Calculated properties

germanium (Fd$\bar{3}$m), Ge-site Ag impurity at the 90-degree Shockley partial dislocation, Burgers vector 1/6⟨112⟩, line along ⟨110⟩, glide plane (111), core structure: glide set, with the single-period reconstruction, one defect per 16.1 Å of line / dielectric-dependent r²SCAN hybrid on r²SCAN geometries (remark: the same calculation in r2SCAN missed its lab check in Si; an electronic state is unsure) / binding energy to the dislocation in charge state -1 (positive = attractive) 1.42 eV
amorphous form of Ga$_{2}$O$_{3}$, O atom (bonded to 3 Ga; 2.36 Å from the defect) at an O vacancy holding one H (charge -1; as H on metal; the missing O was bonded to 3 Ga; nearest metals Ga at 1.4 Å, Ga at 1.7 Å, Ga at 2.1 Å, Ga at 3.1 Å and Ga at 3.5 Å) / HSE06 on r²SCAN geometries (remark: such values missed their lab check; a learned potential made the glass; metals trap two of the electrons) / ¹⁷O QCC (C_Q) 5.62 MHz
rhodium silicide (Pnma), W$_\text{i}$ / RPBE on r²SCAN geometries (remark: not checked against measurements; it pushes an atom of Rh off its site) / solution energy of W relative to bulk W 4.35 eV
rutile germanium dioxide (P4$_{2}$/mnm), Hg$_\text{Ge}$, charge +1, spin 1/2, about D2h symmetry, nucleus: O with 2 Ge at 1.83 Å and 1 Hg at 2.08 Å, 2.08 Å from the atom with the most spin, mean of 2 alike / HSE06 hybrid DFT / smallest-magnitude principal value of the ¹⁷O hyperfine tensor -48.7 MHz / oxygen-17 hyperfine interaction tensor eigenvalue with the middle absolute value -49.8 MHz / oxygen-17 hyperfine interaction tensor eigenvalue farthest from zero -169 MHz / core-polarization contribution to the ¹⁷O isotropic hyperfine coupling constant 32.9 MHz
amorphous oxide of In and Ga in the atomic ratio 2:1, O atom (of a hydroxyl; neighbours Ga at 1.87 Å (which has 5 O), In at 2.16 Å (6 O); H at 0.994 Å; 0.99 Å from the defect) at interstitial H (charge -1; as a hydroxyl; nearest metals Ga at 2.4 Å, In at 2.6 Å, Ga at 2.8 Å, In at 3.0 Å and In at 3.1 Å) / r²SCAN ΔSCF (remark: a learned potential made the glass; metals trap two of the electrons, and in HSE06 such forms are almost never as stable as charge +1; without the cell's charged background, about 0.2 eV higher per unit of positive charge) / O 1s XPS binding energy shift vs. the mean over O atoms in the defect-free film 1.17 eV
bare m-HfO$_{2}$($\bar{1}$11) surface, surface Hf atom (bonded to 6 O, and to N of the adsorbate; 1.1 Å below the adsorbate-free surface's top heavy atom) beside intact adsorbed NF3, θ = 0.76 nm⁻² / PBEsol ΔSCF on r²SCAN+rVV10 geometries (remark: its lab check passed, but had no case like this; its calibration, in a metal, may not carry over; at best metastable, as a reacted form is lower; less sure for a transition metal in a compound) / Hf 4f7/2 binding energy (referenced to the vacuum level of the adsorbate-free surface, calibrated to one measured line) 21.48 eV
Al(CH$_{3}$)$_{2}$Cl* → Al(CH$_{3}$)Cl* + CH$_{3}$* over NiAl(110) terminated by Al and Ni, Cl precoverage 7.5 nm⁻², simulation cell of 0.94 nm² in the surface plane / r²SCAN+rVV10//rev-vdW-DF2 (remark: the same calculation in rev-vdW-DF2 missed its lab check on clean surfaces' barriers; the layer rearranges into a higher form than its reference, and a lower one may exist; an adsorbed state may be short-lived; only an estimate, as no saddle converged) / activation energy (E$_{a}$) relative to the adsorbed reactant state 0.69 eV
aluminum nitride, W$_\text{Al}$, charge 0, spin 3/2, about Cs symmetry, nucleus: Al with 4 N at 1.87 to 1.90 Å, 3.1 Å from the atom with the most spin, mean of 2 alike / DD-PBE0 on HSE06 geometries (remark: the ground state is unsure; the isotropic part lacks core polarization) / a$_{iso}$(²⁷Al) 8.37 MHz / ²⁷Al dipolar hyperfine coupling b (A$_{∥}$ = a$_{iso}$ + 2b) 0.75 MHz
(101) surface of α-cristobalite SiO$_{2}$ with 4.9 Q³ silanols per nm², reaction O-AlH2(NMe3)* + NH3 → O-AlH(NH2)(NMe3)* + H2 (co-reactant's ligand exchange; following O-H* + AlH3(NMe3) → O-AlH2(NMe3)* + H2; the grafted Al is bonded to one O of the surface), periodic cell with a 1.63 nm² cross section / transition-state theory on HSE06-D3(BJ)//r²SCAN+rVV10 (remark: r2SCAN+rVV10 missed its lab check on barriers; a barrierless path may exist) / log10 surface reaction rate constant (s⁻¹, from the adsorbed state, 300 °C) 8.2 / log10 surface reaction rate constant (s⁻¹, from the adsorbed state, 400 °C) 8.7
amorphous oxide of In and Zn in the atomic ratio 1:3, O atom (bonded to 4 Zn; 3.52 Å from the defect) at an O vacancy (charge +2; the missing O was bonded to 1 In and 3 Zn; nearest metals Zn at 2.2 Å, Zn at 2.2 Å, In at 2.6 Å, Zn at 2.6 Å and Zn at 3.5 Å) / r2SCAN meta-GGA (remark: not checked against measurements; a learned potential made the glass; without the cell's charged background, about 0.2 eV higher per unit of positive charge; with the core hole its sign may differ) / initial-state O 1s core-level binding energy shift relative to the O average in the defect-free film 0.11 eV / initial-state oxygen 1s core-electron binding energy minus that of the same atom without the defect 0.21 eV
the reaction Ni(CH2CHCH2)(Cp)* → Ni(cyclo[CCHCHCHCH])(CH2CHCH2)* + H* on Ni/Si-terminated NiSi(111) precovered with 2.6 Si per nm², 1.16 nm² cell / rev-vdW-DF2 / length of the breaking C-H bond in the transition state 1.52 Å / rigid-slab imaginary frequency at the first-order saddle point, given as a positive number 1438 cm-1 / net Bader charge of the adsorbate at the transition state -1.31 e / ZPE correction to E$_{a}$,fwd -0.17 eV
metal-ferroelectric-metal stack of (001)-oriented Pca2_1 Hf$_{0.5}$Zr$_{0.5}$O$_{2}$ and Si-terminated MoSi$_{2}$(001) at zero bias, 8 cation planes thick, ordered alloy, tetragonal MoSi2 strained to fit the film, abrupt single-domain model, polarization counted from cubic fluorite / PBEsol on r²SCAN+rVV10 geometries (remark: not checked against measurements) / out-of-plane electric field E$_{z}$ inside the film (negative if antiparallel to P) 5.3 MV/cm